Computed values

## TiTaWAl(110) [P4mm], film thickness 6.9 Å
GGA-PBEsol results
N(E) within ~0.2 eV of E_F: 1.041 states/eV per atom

## AlSe [P63mc], isolated sheet, 1 monolayer
HSE06@PBE results
calculated minimum direct band gap: 3.420 eV

## Sc2ZrAlC [P4/mmm]
HSE06 results
N(E) within ~0.4 eV of E_F: 0.321 states/eV per atom

## Ba2LaRh [P4/nmm], (101) surface, 8.0 Å film
r²SCAN+SOC results
remark: doubtful: it includes the strain energy of another functional's geometry
surface formation energy: 0.6 J/m^2

## HfTa2MoC4 [I-4m2]
HSE06 results
E_form: -0.6 eV/atom

## ZrRuRhGa [F-43m], (110) surface, 4.4 Å film
HSE06 results
N(E) within ~0.2 eV of E_F: 0.412 states/eV per atom

## SnGe5Se3Te3 [Cm], neutral Sn interstitial, 36-atom cell, from the pure elements
LDA results
remark: doubtful: it includes the strain energy of another functional's geometry
formation energy: 1.0 eV

## Sc6AlSn [P4/mmm], neutral aluminum antisite on the scandium site (AlSc) (next to 8 Sc and 4 Sn), cell size N_atoms = 32
r²SCAN results
average nearest-neighbor outward relaxation at the defect site: -0.062 angstrom
maximum host-atom displacement: 0.099 angstrom

## Y4AsSe3 [Cmmm], tellurium substituting for selenium (TeSe) (site 1 of 2), substituted fraction x = 1/12
PET-MAD-S 1.6 (machine-learned potential) results
substitutional energy: 1.1 eV

## Fe4Co3Pd [I41/amd]
GGA-PBEsol results
frequency of the lowest Γ-point optical mode (negative values denote imaginary frequencies): 34.38 cm-1

## D019 Ti3Al(10-11), film thickness 13.5 Å
HSE06 results
work function: 3.9 eV

## Co2C(001) [Pnnm], film thickness 7.1 Å
GGA-PBEsol results
average nearest-neighbor distance: 1.852 angstrom
slab thickness between the outermost nuclei: 5.726 angstrom
smallest interatomic separation: 1.809 angstrom

## VPd(100) [P4/nmm], film thickness 9.2 Å
PBEsol+SOC results
N(E) within ~0.2 eV of E_F: 1.078 states/eV per atom
largest single-site spin moment (m_max): 1.576 μ_B
largest magnitude of the atomic orbital moment μ_L: 0.009 μ_B

## CuNi3Al6 [Amm2]
rev-vdW-DF2 results
N(E) within ~0.4 eV of E_F: 0.239 states/eV per atom

## K2MgC2O6 [R-3m], neutral missing carbon atom (VC), cell size N_atoms = 44
PBEsol+SOC results
net spin magnetic moment per cell: 3.999 μ_B
largest single-site spin moment (m_max): 1.028 μ_B
largest magnitude of the atomic orbital moment μ_L: 0.002 μ_B

## Cs2PdSe2 [Immm]
HSEsol results
calculated E_g: 1.9 eV

## SrMg2Zn2In2(11-20) [R-3m], film thickness 11.5 Å
HSE06 results
work function: 3.7 eV

## Mn6Rh5Pd [Cmmm], (010) surface, 12.7 Å film
GGA-PBEsol results
work function: 4.6 eV

## BaFeP [P4/nmm], (100) surface, 11.4 Å film
HSE06 results
remark: doubtful: it includes the strain energy of another functional's geometry
surface formation energy: 1.1 J/m^2

## CaHfN2 [R-3m]
HSE06 results
lattice parameter along the a axis: 3.279 angstrom
lattice constant c: 16.75 angstrom

## Ba2PdSn6(10-10) [P-3m1], film thickness 17.8 Å
PET-OMAD-S (machine-learned potential) results
surface formation energy: 0.4 J/m^2

## Zr2TiS4Se2 [Cm], neutral selenium antisite on the sulfur site (SeS) (site 3 of 4), 36-site supercell, all Δμ = 0 relative to the elemental phases
HSE06+D3(BJ) results
remark: doubtful: it includes the strain energy of another functional's geometry
formation energy: 0.4 eV

## KZnP(11-20) [P63/mmc], film thickness 6.1 Å
r²SCAN results
E_vac − E_CBM: 2.6 eV

## TaAu2Cu [P4/mmm]
EAM (force field) results
remark: doubtful: it relaxed to a cell whose proportions differ from the given one's by over 8%
mean atomic volume: 16 A^3/atom